| compound | space group | system | theory | result |
|---|---|---|---|---|
| In2SeS | P-6m2 | As substituting for Se, 1 in 8 | PBE+D3(BJ) | lattice parameter along the a axis 3.975 Å; cell length c 16.20 Å; ⟨dNN⟩ (dopant site, 3-fold coordination) 2.580 Å; relative change in volume per atom -0.250 % |
| Fe2SnSi | P-6m2 | - | PBEsol | DOS near EF (about ±0.4 eV) 0.862 states/eV per atom; spin polarisation of the electronic states near the Fermi level -52.54 %; largest on-site spin moment 1.365 μB |